Simulation summary

solid Cu3(C11H24N3)2(NMe2) (C11H24N3 has SMILES CN(C)C(=NC(C)(C)C)[N-]C(C)(C)C) (molecular crystal, space group P21/c, 4 formula units per primitive cell) was studied in rev-vdW-DF2, where its density ρ equals 1.370 g/cm^3 and its unique-axis length equals 15.569 Å.
Random substitution of iridium by magnesium in Ir (Fm-3m) (12.0 per 100 lattice sites) was studied in DFT-PBEsol, where its calculated density equals 20.1 g/cm^3 and its volume dilatation referred to a perfect lattice of as many sites (uncertain by no less than 0.5 percentage points) equals 0.9 %.
Within r2SCAN+rVV10, Sr-doped polar orthorhombic (Pca2_1) ZrO2 with Sr on 3.12% of cation sites, compensating vacancies on 1.56% and uncompensated vacancies on 1.56% of the O sites (stress-free, one quasi-random Zr31SrO62 cell) is found to have a theoretical density of 5.954 g/cm^3 and an effective polar phonon frequency of 300 1/cm.
solid Ti(C15H39N4Si3)(NHtBu) (C15H39N4Si3 has SMILES C[Si](C)(C)[N-]CCN(CC[N-][Si](C)(C)C)CC[N-][Si](C)(C)C) (molecular crystal, space group Cc, 2 formula units per primitive cell, hypothetical packing copied from the Zr analogue, an ordered model of a disordered crystal) was studied in rev-vdW-DF2, where its density ρ equals 1.161 g/cm^3, its unique-axis length equals 20.200 Å and its lowest optical phonon frequency at Γ equals 12 1/cm.
Within rev-vdW-DF2, solid Mn(C7H11)(PMe3)(CO)2 (C7H11 has SMILES C=C(C)[CH-]C(=C)C) (molecular crystal, space group Pnma, 4 formula units per primitive cell) is found to have a density ρ of 1.467 g/cm^3, a smallest of the lattice parameters a, b and c of 8.741 Å, a second-smallest lattice parameter, median(a, b, c) of 11.322 Å, a largest lattice constant of 12.909 Å and a lowest optical phonon frequency at Γ of 40 1/cm.
Within r2SCAN+rVV10, HfO2 with the monoclinic P21/c structure and dual cation substitution by Sc (9.38%) and V (9.38%) (stress-free, one quasi-random Hf26Sc3V3O64 cell) is found to have a theoretical density of 9.107 g/cm^3 and an effective polar phonon frequency of 317 1/cm.
Within rev-vdW-DF2, solid TiZr(C5H11NO2)3(C3H7O)2 (C5H11NO2 has SMILES CN(CC[O-])CC[O-], C3H7O has SMILES CCC[O-]) (molecular crystal, space group C2/c, 4 formula units per primitive cell, an ordered model of a disordered crystal) is found to have a density ρ of 1.499 g/cm^3 and a unique-axis length of 10.317 Å.
monoclinic (P21/c) HfO2 with Lu on 6.25% of the cation sites and compensating vacancies on 1.56% of the O sites (clamped to the polar phase's (001) plane at -2% biaxial strain, in its own lowest orientation, one quasi-random Hf30Lu2O63 cell) was studied in r2SCAN+rVV10, where its theoretical density equals 10.406 g/cm^3 and its effective polar phonon frequency equals 362 1/cm.
solid Ta(iPr-amd)(C5Me5)(NtBu) (molecular crystal, space group P212121, 4 formula units per primitive cell) was studied in rev-vdW-DF2, where its density ρ equals 1.505 g/cm^3, its smallest of the lattice parameters a, b and c equals 9.036 Å, its second-smallest lattice parameter, median(a, b, c) equals 14.744 Å and its largest lattice constant equals 17.514 Å.
solid C10H14GeN2 (SMILES CC(C)(C)[N]1[Ge][NH]c2ccccc21) (molecular crystal, space group P-1, 16 formula units per primitive cell) was studied in rev-vdW-DF2, where its density ρ equals 1.508 g/cm^3.
Within r2SCAN+rVV10, polar orthorhombic (Pca21) ZrO2 with Y on 12.5% of the cation sites and compensating vacancies on 3.12% of the O sites ((001) film at -2% biaxial strain, one quasi-random Zr28Y4O62 cell) (remark: a more distorted form of the stress-free polar phase is lower) is found to have a theoretical density of 5.989 g/cm^3 and an effective polar phonon frequency of 258 1/cm.
Within r2SCAN+rVV10, tetragonal (P42/nmc) Hf0.5Zr0.5O2 with Y on 9.38% of the cation sites and V on 9.38% of the cation sites (stress-free, one quasi-random Hf13Zr13Y3V3O64 cell) is found to have a theoretical density of 7.636 g/cm^3 and an effective polar phonon frequency of 228 1/cm.
Ga-doped, O-deficient tetragonal Hf0.25Zr0.75O2 (P42/nmc) with Ga on 6.25% of cation sites and compensating vacancies on 1.56% of O sites (stress-free, one quasi-random Zr23Hf7Ga2O63 cell) was studied in r2SCAN+rVV10, where its theoretical density equals 7.020 g/cm^3 and its effective polar phonon frequency equals 204 1/cm.